DFT results

| compound | space group | case | method | remark | result |
|---|---|---|---|---|---|
| decomposition of surface-bound CH2C(O)CHC(CH2)O to surface-bound CH2C(O)CHC(CH)O and hydrogen adatom on Rh(211) | - | - | harmonic transition-state theory on optB88-vdW//rev-vdW-DF2 | the same calculation in rev-vdW-DF2 missed its lab check on barriers | log10 of the forward rate constant in s⁻¹ at 200 °C 6.9; log10 of the forward rate constant in s⁻¹ at 300 °C 8.0; log10 of the forward rate constant in s⁻¹ at 400 °C 8.8; common logarithm of the rate constant of the back reaction in s⁻¹ per site, at 300 °C and unit coverages 7.1 |
| gaseous AsOCl2⁻ | - | singlet, anion of: dichlorooxoarsenic | ωB97X-D3(BJ) | - | internuclear separation R(As–O) 1.624 Å; As–Cl interatomic distance (central atom to ligand) 2.329 Å; Cl–As–Cl interatomic angle 95 °; Cl–As–O interatomic angle 104 ° |
| silyl-transfer reaction SiH3N(CH3)2 + Si2H6 → CH3N(CH3)SiH2SiH3 + SiH4 in the gas phase | - | - | PBE0-D3(BJ)//ωB97X-D3(BJ) | not checked against measurements | Δ_rH(298 K) 3.4 kJ mol⁻¹ |
| single Cr atom on a freestanding h-BN sheet, one layer thick, with one B atom removed | - | - | HSE06+rVV10 on r2SCAN+rVV10 geometries | the same calculation in r2SCAN+rVV10 missed its lab check | binding strength at the deepest site, measured from the isolated atom (positive if bound) 9.04 eV; E_TS − E_free atom for penetration through the sheet -7.47 eV; ΔE_min (ref. adatom on pristine sheet) -8.85 eV; energy difference between the penetration transition state and an adatom on the pristine sheet, positive if the transition state is higher -7.28 eV |
| the gas-phase dissociation AlMe(SiH3) → Al(SiH3) + CH3 | - | - | ωB97M-V//ωB97X-D3(BJ) | not checked against measurements | D_0 1.97 eV |
| Si | - | Mn in an interstitial position neighboring substitutional B, energetically preferred configuration in each charge state | DD-r2SCAN | - | P_min (q = 0), lowest principal value of the elastic dipole tensor P_ij (P > 0 for expansion) -8.5 eV; intermediate eigenvalue of the elastic dipole tensor in charge state 0 (positive for lattice expansion) -6.3 eV; largest eigenvalue of the defect force-dipole tensor at charge 0 (positive when the defect expands the lattice) -5.2 eV |
| amorphous In-Zn oxide (In:Zn = 1:3) | - | In atom (bonded to 6 O; 3.74 Å from the defect) at an O vacancy holding one H (charge -1; as H on metal; the missing O was bonded to 1 In and 3 Zn; nearest metals In at 1.4 Å, Zn at 1.8 Å, Zn at 2.1 Å, Zn at 2.7 Å and Zn at 3.3 Å) | r2SCAN | such values missed their lab check, which had only other elements; a learned potential made the glass; it may ionize in a larger cell; metals trap two of the electrons, and in HSE06 such forms are almost never as stable as charge +1 | ¹¹⁵In nuclear quadrupole coupling constant (C_Q) 70 MHz; asymmetry parameter of the nuclear quadrupole interaction 0.67 |
| the gas-phase reaction TaCl4(NHEt) → TaCl4(NH2) + C2H4 | - | - | transition-state theory on ωB97M-V//PBE0-D3(BJ) | not checked against measurements | log10 of the HPL rate constant k∞ in s⁻¹ at 200 °C -16.7; log10 of the HPL rate constant k∞ in s⁻¹ at 300 °C -11.3; log10 of the HPL rate constant k∞ in s⁻¹ at 400 °C -7.5 |
| zinc-blende SiC | - | Si vacancy neighboring O substituting for C, 3C polytype, charge -1, spin 1/2, about Cs symmetry, nucleus: C with 4 Si at 1.88 to 1.91 Å, 2.93 Å from the atom with the most spin | HSE06 | - | principal ¹³C hyperfine coupling constant of smallest magnitude 12.2 MHz; A(¹³C) principal value (second largest in magnitude) 12.5 MHz; largest-magnitude principal value of the ¹³C hyperfine tensor 22.5 MHz; core polarisation term of the ¹³C isotropic HFCC -3.25 MHz |
| bare Co(0001) | - | reaction EtOH → OEt* + H* (by O-H scission; EtOH = ethanol), 0.84 nm² cell | r2SCAN+rVV10 | - | Bader net atomic charge of the reacting O at the saddle point -1.04 e; Bader net atomic charge of the reacting H at the saddle point -0.01 e |
| fluorinated (-111)-oriented slab of monoclinic ZrO2 with 18.0 × 10¹⁴ fluorine atoms per cm² | - | reaction ZrCl* + 3 F* → Zr vacancy + ZrF3Cl(g) at a top Zr atom (originally bonded to already come out onto the surface, 6.4 Å from its site, and has 6 F), reconstructed surface, 1.33 nm² cell | ωB97M-V//r2SCAN+rVV10 | not checked against measurements; the surface has many rebuilt forms, and lower ones may exist; the surface is metastable, as it has a lower form | etch product desorption energy 2.52 eV |
| vitreous Zn2SiO4 | - | reaction Zn-O + H2O → Zn-OH + H-O of one molecule with one Zn-O bond, at one 1.93 Å bond chosen for a low-lying TS, where the attacked Zn has 4 O neighbors and the leaving O has 1 Si and 2 Zn, at 107° and 117° to the bond | PBE0-D3(BJ) on r2SCAN+rVV10 geometries | not checked against measurements; a learned potential made the glass; other bonds change too; the search is unsure in glasses with a metal | initial-state energy (molecule next to the bond) referenced to the free gas and the bare glass -0.99 eV |
| dissociation of adsorbed CH3CHCH3 into adsorbed CH3CCH3 and H on the Co/Si-terminated CoSi(100) surface | - | - | optB88-vdW//rev-vdW-DF2 | the same calculation in rev-vdW-DF2 missed its lab check | activation energy from the adsorbed reactant 0.52 eV |
| antipolar Pbca phase of HfO2 with Pb substituted on 3.12% of the cation sites and 1.56% of the O sites vacant for charge compensation | - | σ = 0, single SQS configuration, Hf31PbO63 | LDA | not checked against measurements | minimum pseudocubic lattice parameter 4.943 Å; b_pc (a_pc ≤ b_pc ≤ c_pc) 5.021 Å; largest pseudocubic lattice parameter 5.191 Å |
| gas-phase dissociative electron attachment e⁻ + GeMe2Br → GeMeBr + CH3⁻ | - | - | CCSD(T)//ωB97X-D3(BJ) | not checked against measurements | 0 K thermochemical threshold energy 1.65 eV |
| bare Mo(110) | - | reaction MoO2Cl2 → MoO2Cl* + Cl* at a full inhibitor layer of methanesulfonic acid (bound by MeSO3H → CH3SO3* + ½ H2; 5.9 per nm²), 1.54 nm² cell, gas at 10 Pa | transition-state theory on r2SCAN+rVV10 | not checked against measurements; from a constrained structure, not a true saddle; includes a rearrangement of the surface; the inhibitors move aside, over an unknown barrier; the product can fall back, so it assumes a further step that takes 1 s; the top may be a constrained point on the way into the layer; with estimated vibrations | common logarithm of the net per-site reaction rate in s⁻¹ at 250 °C, competition from other reactions ignored -16.7; common logarithm of the net per-site reaction rate in s⁻¹ at 400 °C, competition from other reactions ignored -16.2; common logarithm of the net per-site reaction rate in s⁻¹ at 550 °C, competition from other reactions ignored -15.8 |
| OH-terminated SiO2(101) (α-cristobalite, single silanols, 4.9 OH nm⁻²) | - | etch step (*CH2)SiF2(CH3) + HF(g) + NH3(g) → *CH3 + NH3(g) + SiF3(CH3)(g) (HF breaking the last Si-C back bond, with NH3 as the proton's relay), cell area 1.63 nm² | r2SCAN+rVV10 | the saddle covers only a later part of the step | ΔE_ZPE of the transition state vs. separated reactants 0.13 eV |
| MoSi2 | I4/mmm | slip by 1/2[1-11] on the (110) plane, glide-plane interlayer distance 2.33 Å, stretched 3% perpendicular to the slip plane, enthalpy at that constant normal stress | LDA on r2SCAN geometries | not checked against measurements | γ_usf with in-plane atomic positions held fixed and relaxation along the plane normal 2111 mJ/m² |
| a-Al2O3 (7.2 OH/nm²) | - | S atom (in a molecule with no bond to the surface; bonded to 3 F) of intact adsorbed SF4, at a coverage of 0.90/nm² | r2SCAN ΔSCF on r2SCAN+rVV10 geometries | not checked against measurements; one small patch, and a learned potential made the glass; the surface is metastable, as it has a lower form; partly dissociated, with a bond stretched by over 18%; at best metastable, as a reacted form is lower; less sure, as electrons probably drifted into a level that the hole pulls down; a charge-transfer final state, so the main line may lie higher | S 2p3/2 BE shift from S with 4 bonded F neighbors in SF4 vapor -0.87 eV; final-state contribution to the S 2p3/2 core-level shift relative to S bonded to 4 F in gas-phase SF4 -1.96 eV |
| a-Si3N4 surface bearing 4.3 NH2 groups and 4.3 NH groups per nm² | - | reaction MoO2Br2 → MoO2Br2* (in which the surface's Si-N bond parts) at a full inhibitor layer of acetic acid (bound by AcOH + NH2* → C2H3O2* + NH3; 4.3 per nm²), surface cell area 1.16 nm² | rev-vdW-DF2//r2SCAN+rVV10 | not checked against measurements; its edge-sharing tetrahedra may be unusually reactive; one patch of a glass that a learned potential made; the slab has a lower form | transition-state energy referenced to the reactants at infinite separation 0.14 eV; E_TS − E_IS, with the adsorbed state as initial state (IS) 0.88 eV; shift of the transition-state energy by the inhibitor, inhibited less uninhibited surface, each at its best site 0.30 eV; ΔE_rxn (separated reactants → adsorbed products) -0.78 eV |
| m-HfO2 | - | F in an interstitial position neighboring S substituting for O, net charge +1, at the O lattice position having 3 Hf atoms 2.04 to 2.14 Å away | r2SCAN | - | Bader partial charge q on one hafnium atom lying 2.0 Å from the defect center 2.55 e; Bader partial charge q on one hafnium atom lying 2.2 Å from the defect center 2.66 e; Bader partial charge q on one oxygen atom lying 2.4 Å from the defect center -1.26 e; O QTAIM charge (single atom, 2.6 Å from the defect centre, lower-valued of 2 site types there) -1.30 e; O QTAIM charge (single atom, 2.6 Å from the defect centre, higher-valued of 2 site types there) -1.21 e; Bader partial charge q on one hafnium atom lying 2.6 Å from the defect center 2.65 e |
| bare Ru(0001) | - | MoCl5 adsorbed on a full inhibitor layer of acetylacetone (enol) (bound by Hacac → C5H7O2* + ½ H2; 2.5 per nm²), less one molecule per cell,, 1.57 nm² cell | rev-vdW-DF2//r2SCAN+rVV10 | not checked against measurements | molecular ΔE_ads (negative for binding) -2.65 eV |
| In-Zn-O in the amorphous phase (In:Zn at. ratio 5:1) | - | O atom (bonded to 3 In and 1 Zn; 3.97 Å from the defect) at an O vacancy holding one H (charge -1; as H on metal; the missing O was bonded to 3 In; nearest metals In at 1.9 Å, In at 2.0 Å, In at 2.4 Å, In at 2.7 Å and Zn at 4.0 Å) | LAK on r2SCAN geometries | such values missed their lab check; a learned potential made the glass; the structure isn't a minimum in HSE06; it may ionize in a larger cell; metals trap two of the electrons, and in HSE06 such forms are almost never as stable as charge +1; the sign means little, as η is near 1 | oxygen-17 quadrupolar coupling C_Q -1.57 MHz |
| clean (111) surface of copper | - | Cl atom (bonded to Al, and to Cu of the surface; one of 2 alike) of intact adsorbed AlCl3, at a coverage of 1.14/nm² | r2SCAN on r2SCAN+rVV10 geometries | - | Cl Bader charge (ground state) -0.74 e; Bader atomic charge q(Cl) in the core-hole final state, hole charge counted -0.08 e; extra electrons in the adsorbate's Bader volumes with the core hole relative to the ground state (overestimate of charge transfer) 0.60 |